Calculated properties

alpha-Al2O3, Rh incorporated on the Al sublattice, charge -3, spin 1/2, about C1 symmetry, nucleus: O with 3 Al at 1.81 to 1.83 Å and 1 Rh at 2.05 Å, 2.05 Å from the atom with the most spin
functional: DFT-HSE06
remark: this charge is never the stable one
isotropic ¹⁷O hyperfine coupling a: -4.02 MHz
axial ¹⁷O hyperfine coupling b (A∥ = a + 2b): -5.42 MHz
quadrupole coupling eQVzz/h of ¹⁷O: -1.46 MHz
field-gradient asymmetry η: 0.32
net spin on the atom (in its Voronoi cell): 0.034 electrons
net p spin on the atom (in its PAW sphere): 0.016 electrons

HfZrO4 (space group Pc, #7), Co incorporated on the Hf sublattice, polar orthorhombic phase, Hf and Zr in alternate (001) planes, charge +1, spin 1, about C1 symmetry, nucleus: O with 1 Co at 1.88 Å, 1 Hf at 2.14 Å and 2 Zr at 2.15 to 2.30 Å, 1.88 Å from the atom with the most spin
functional: DFT-HSE06
remark: a lower, rearranged state exists; the ground state is unsure
isotropic ¹⁷O hyperfine coupling a: 2.60 MHz
axial ¹⁷O hyperfine coupling b (A∥ = a + 2b): 5.02 MHz
quadrupole coupling eQVzz/h of ¹⁷O: -5.56 MHz
field-gradient asymmetry η: 0.18
net spin on the atom (in its Voronoi cell): -0.069 electrons
net s spin on the atom (in its PAW sphere): -0.001 electrons